DFT results

When monoclinic NiPtTa₂Si₂ in P2₁/m, monoclinic is calculated with revPBE, the density of states within about 0.4 eV of the Fermi energy is 0.450 states/eV per atom. We ran rVV10 on cubic WTe₂ (tungsten(IV) telluride) in Pa-3, cubic and found that its density of states within about 0.4 eV of the Fermi energy is 1.348 states/eV per atom and its energy relative to the 2H phase is 443.0 meV/atom. When monoclinic AlCuAg₂ in C2/c, monoclinic is calculated with DFT (LDA), the density of states within about 0.4 eV of the Fermi energy is 0.272 states/eV per atom. We ran DFT-PBEsol on trigonal VHf₂N₃ in P-3m1, trigonal (+1.2% biaxial strain in the (11-20) plane) and found that its density of states within about 0.4 eV of the Fermi energy is 0.496 states/eV per atom, its E_strain is 3.579 meV/atom and its mean biaxial stress (tension positive) is 4.976 GPa. When MnFePtNi in Pmmm (-1.2% biaxial strain in the (001) plane) is calculated with DFT (LDA), the density of states within about 0.4 eV of the Fermi energy is 1.136 states/eV per atom, the largest on-site spin moment is 2.629 Bohr magnetons, the E_strain is 3.589 meV/atom and the mean biaxial stress (tension positive) is -4.057 GPa. When cubic Zn₃O₄ in Fd-3m, cubic (+2.4% biaxial strain in the (111) plane, other dimensions held) is calculated with DFT-PBEsol (remark: doubtful), the density of states within about 0.4 eV of the Fermi energy is 0.839 states/eV per atom and the E_strain is 12.48 meV/atom. When monoclinic ordered W₀.₇₅Mo₀.₂₅Si₂ in C2/m, monoclinic (at 5 GPa) is calculated with DFT-PBE, the density of states within about 0.4 eV of the Fermi energy is 0.126 states/eV per atom. We ran DFT-PBE on NbW2Mo3C6 in P3m1 (+4.5% uniaxial strain along [11-20], other dimensions held) and found that its density of states within about 0.4 eV of the Fermi energy is 0.309 states/eV per atom, its E_strain is 35.24 meV/atom and its σ (uniaxial, tension positive) is 22.89 GPa. We ran DFT-PBE on tetragonal Ti₂NbHfO₈ in P-4m2, tetragonal (remark: doubtful) and found that its density of states within about 0.4 eV of the Fermi energy is 0.339 states/eV per atom and its electron spin polarization in an energy window around EF is 68.26 %. We ran DFT-PBEsol on cubic MnS₂ (manganese disulphide) in Pa-3, cubic (no spin) (remark: doubtful) and found that its density of states within about 0.4 eV of the Fermi energy is 1.244 states/eV per atom. We ran DFT-PBE on Fe2GeS4 in Fd-3m (+1.6% biaxial strain in the (001) plane, other dimensions held) and found that its density of states within about 0.4 eV of the Fermi energy is 0.548 states/eV per atom. When tetragonal Sn₂Pb₃S₇ in I4/mmm, tetragonal is calculated with DFT-r2SCAN (remark: doubtful), the density of states within about 0.4 eV of the Fermi energy is 0.160 states/eV per atom. We ran PBE+D3(BJ) on monoclinic SnNb₃S₆Se₂ in Pm, monoclinic and found that its density of states within about 0.4 eV of the Fermi energy is 0.516 states/eV per atom. We ran SCAN on monoclinic ordered Hf₀.₅Zr₀.₅N in C2, monoclinic (on the lattice of HfNbN2) and found that its density of states within about 0.4 eV of the Fermi energy is 0.273 states/eV per atom. When Ti2Sn2S5Te3 in Pm is calculated with DFT (LDA), the density of states within about 0.4 eV of the Fermi energy is 0.373 states/eV per atom. We ran DFT-PBE on rhombohedral NbZr₂HfO₈ in R-3m, rhombohedral (at 7.5 GPa) (remark: doubtful) and found that its density of states within about 0.4 eV of the Fermi energy is 0.313 states/eV per atom. We ran LDA+U on monoclinic TiWZr₂O₈ in Pm, monoclinic (remark: doubtful) and found that its density of states within about 0.4 eV of the Fermi energy is 0.422 states/eV per atom. We ran PBE+D3 on trigonal AlGa₂B₃Sb₆ in P3m1, trigonal and found that its density of states within about 0.4 eV of the Fermi energy is 0.403 states/eV per atom. When hexagonal Al₄Rh₆YLa in P6/mmm, hexagonal (on the lattice of LaYRh6Sn4) is calculated with DFT-PBE (remark: doubtful), the density of states within about 0.4 eV of the Fermi energy is 0.707 states/eV per atom. When RhIn3 in P42/mnm is calculated with DFT-PBEsol, the density of states within about 0.4 eV of the Fermi energy is 0.326 states/eV per atom. We ran DFT (LDA) on orthorhombic ReMoNb₂S₈ in Pmm2, orthorhombic (+1.6% uniaxial strain along [100]) and found that its density of states within about 0.4 eV of the Fermi energy is 0.246 states/eV per atom. We ran DFT-r2SCAN on Co2Pt3Si10 in I4/mmm and found that its density of states within about 0.4 eV of the Fermi energy is 0.162 states/eV per atom. When monoclinic AlB₃P₄ in C2/m, monoclinic is calculated with r2SCAN+D3(BJ) (remark: doubtful), the density of states within about 0.4 eV of the Fermi energy is 0.133 states/eV per atom. When monoclinic ordered Ta₀.₅Nb₀.₅N in C2, monoclinic is calculated with RPBE, the density of states within about 0.4 eV of the Fermi energy is 0.130 states/eV per atom.